Simulation summary

Calculations on Ga2 S6 Si1 Zn1 [Fdd2, orthorhombic] (compare: mixture) with BEEF-vdW against the same mixture relaxed again yield a reaction energy for formation from competing phases with the BEEF-vdW functional of 24 meV atom⁻¹.
Calculations on the strontium scandium zirconium oxide Sr₇Sc₆ZrO₁₈ [R3̄, rhombohedral] (compare: mixture) with BEEF-vdW against the same mixture relaxed again yield a reaction energy for formation from competing phases with the BEEF-vdW functional of 43 meV atom⁻¹.
With BEEF-vdW against the same mixture relaxed again, we obtain for MoRh₂Cu intermetallic [I4/mmm, tetragonal] (compare: mixture) a reaction energy for formation from competing phases with the BEEF-vdW functional of 70 meV atom⁻¹.
With BEEF-vdW against the same mixture relaxed again, we obtain for Sc2B [P63/mmc] (compare: mixture) a reaction energy for formation from competing phases with the BEEF-vdW functional of 21 meV atom⁻¹.
Calculations on the iron sulfide Fe₄S₃ [R3c, rhombohedral] (compare: mixture) with BEEF-vdW against the same mixture relaxed again yield a reaction energy for formation from competing phases with the BEEF-vdW functional of 100 meV atom⁻¹.
Calculations on the palladium boride PdB₃ [P1̄, triclinic] (compare: mixture) with BEEF-vdW against the same mixture relaxed again yield a reaction energy for formation from competing phases with the BEEF-vdW functional of 46 meV atom⁻¹.
With BEEF-vdW against the same mixture relaxed again, we obtain for ScMgNi₅ intermetallic [R3m, rhombohedral] (compare: mixture) a reaction energy for formation from competing phases with the BEEF-vdW functional of 10 meV atom⁻¹.
Calculations on MgMn₂Pd₃ intermetallic [Pmmm, orthorhombic] (compare: mixture) with BEEF-vdW against the same mixture relaxed again yield a reaction energy for formation from competing phases with the BEEF-vdW functional of 20 meV atom⁻¹.
Calculations on BaLa5Ir3 [P21/m] (compare: mixture) with BEEF-vdW against the same mixture relaxed again yield a reaction energy for formation from competing phases with the BEEF-vdW functional of 38 meV atom⁻¹.
With BEEF-vdW against the same mixture relaxed again, we obtain for WRuIr₂Pt intermetallic [P2₁/m, monoclinic] (compare: mixture) a reaction energy for formation from competing phases with the BEEF-vdW functional of 94 meV atom⁻¹.
With BEEF-vdW against the same mixture relaxed again, we obtain for the tantalum molybdenum carbide Ta₂MoC₂ [P4/nmm, tetragonal] (compare: mixture) a reaction energy for formation from competing phases with the BEEF-vdW functional of -24 meV atom⁻¹.
With BEEF-vdW against the same mixture relaxed again, we obtain for the yttrium copper germanide YCu₃Ge₂ [Pmmn, orthorhombic] (compare: mixture) a reaction energy for formation from competing phases with the BEEF-vdW functional of 33 meV atom⁻¹.
Calculations on Zr4W4Re5 [C2/m] (compare: mixture) with BEEF-vdW against the same mixture relaxed again yield a reaction energy for formation from competing phases with the BEEF-vdW functional of 33 meV atom⁻¹.
Calculations on Al3 H1 O5 [Cc, monoclinic] (compare: mixture) with BEEF-vdW against the same mixture relaxed again yield a reaction energy for formation from competing phases with the BEEF-vdW functional of 40 meV atom⁻¹.
Calculations on the silver hafnium selenide AgHf₂Se₄ [P2/m, monoclinic] (compare: mixture) with BEEF-vdW against the same mixture relaxed again yield a reaction energy for formation from competing phases with the BEEF-vdW functional of 120 meV atom⁻¹.
Calculations on the barium nickel aluminum silicide BaNiAlSi₂ [R3̄m, rhombohedral] (compare: mixture) with BEEF-vdW against the same mixture relaxed again yield a reaction energy for formation from competing phases with the BEEF-vdW functional of 6 meV atom⁻¹.
With BEEF-vdW against the same mixture relaxed again, we obtain for the titanium iron cobalt boride Ti₃FeCo₄B₂ [P4/mbm, tetragonal] (compare: mixture) a reaction energy for formation from competing phases with the BEEF-vdW functional of -23 meV atom⁻¹.
Calculations on ScHf2N [P21/m] (compare: mixture) with BEEF-vdW against the same mixture relaxed again yield a reaction energy for formation from competing phases with the BEEF-vdW functional of 54 meV atom⁻¹.
With BEEF-vdW against the same mixture relaxed again, we obtain for Ru₂Be₁₇ intermetallic [R3̄m, rhombohedral] (compare: mixture) a reaction energy for formation from competing phases with the BEEF-vdW functional of -3 meV atom⁻¹.
Calculations on Pd5As3 [Amm2] (compare: mixture) with BEEF-vdW against the same mixture relaxed again yield a reaction energy for formation from competing phases with the BEEF-vdW functional of 27 meV atom⁻¹.
Calculations on Ti5C2S [Cmcm] (compare: mixture) with BEEF-vdW against the same mixture relaxed again yield a reaction energy for formation from competing phases with the BEEF-vdW functional of 1 meV atom⁻¹.
Calculations on the copper magnesium aluminum telluride CuMgAlTe₃ [C222₁, orthorhombic] (compare: mixture) with BEEF-vdW against the same mixture relaxed again yield a reaction energy for formation from competing phases with the BEEF-vdW functional of 17 meV atom⁻¹.
Calculations on Al1 B3 C3 [Pnma, orthorhombic] (compare: mixture) with BEEF-vdW against the same mixture relaxed again yield a reaction energy for formation from competing phases with the BEEF-vdW functional of 80 meV atom⁻¹.
With BEEF-vdW against the same mixture relaxed again, we obtain for AlC [R-3m] (compare: mixture) a reaction energy for formation from competing phases with the BEEF-vdW functional of 60 meV atom⁻¹.